DFT results

Formula, Symmetry, System, Theory, Remark, Result, measured
CaMgF4, "P4/mmm, no. 123", -, revPBE, doubtful: the cell and its end members may not have kept one structure, energy relative to the composition-weighted average of CaF2 and MgF2 in their Fm-3m forms 39.41 meV per atom, -
RuCuAl4, "P4/mmm, no. 123", -, SevenNet-0 (machine-learned potential), -, formation energy per atom -0.34 eV/atom, -
ordered Ge1.5Si1.5N4, "R-3m, no. 166", "In atom occupying a Ge lattice site (InGe) (6-fold site), 1 in every 6 substituted", DFT (PBEsol), -, unit-cell edge length a 5.675 angstrom; c 14.11 angstrom; avg. dopant–NN distance (6 neighbors) 2.124 angstrom; volumetric strain based on volume per atom 3.219 %, -
rocksalt VC(001) surface, "Fm-3m, no. 225", slab thickness = 6.3 Å, DFT (PBE), -, density of states within about 0.2 eV of the Fermi energy 0.603 states/eV per atom, -
Ga3PAs2, "P3m1, no. 156", "neutral native Ga interstitial (Ga_i), 24-atom supercell, referenced to the pure elements", MACE-MPA-0 (machine-learned potential), -, defect formation energy 2.34 eV, -
W3Ge2Si4, C2/m, -, DFT (PBE), -, unit-cell edge length a 8.636 angstrom; unit-cell edge length b 3.268 angstrom; c 9.823 angstrom; ρ_calc 10.47 g cm⁻³; nearest-neighbor distance averaged over all atoms 2.625 angstrom; conventional unit cell angle β 112.2 degrees, -
tetragonal BiOI, P4/nmm, -, rev-vdW-DF2, -, unit-cell edge length a 4.015 angstrom; c 9.203 angstrom, "a = 4.018, c = 9.168 Å (tetragonal)"
NiAs, -, "(11-20) film, about 7 Å thick, with Mn for the outermost Ni", DFT (PBE), -, nearest-neighbor distance averaged over all atoms 2.417 angstrom; thickness d from the bottommost to the topmost atom 5.681 angstrom; nearest-neighbor distance between a substituted site and the rest of the film 2.403 angstrom, -
Co2NiSi6, "P-3m1, no. 164", "Al atom occupying a Co lattice site (AlCo), 25% Al-doped", DFT-LDA, -, density of states within about 0.4 eV of the Fermi energy 0.250 states/eV per atom, -
4H-Ge(0001) surface, "P6_3/mmc, no. 194", H-terminated 6.7 Å slab, DFT (PBE), -, E_vac − E_CBM 4.07 eV, -
MgFe2O4, I41/amd, "neutral Fe-on-Mg antisite, 28-atom cell", HSE03, -, calculated largest gap near EF 1.533 eV; calculated gap between the highest occupied and lowest unoccupied levels 0.000 eV; total spin magnetic moment of the cell 4 μ_B; maximum local spin moment 4.200 μ_B, -
tsumoite (BiTe), -, "Cl atom occupying a Te lattice site (ClTe) (site 3 of 3), 1 in every 18 substituted", rVV10, -, unit-cell edge length a 4.542 angstrom; c 24.20 angstrom; avg. dopant–NN distance (3 neighbors) 3.087 angstrom; volumetric strain based on volume per atom -0.187 %, -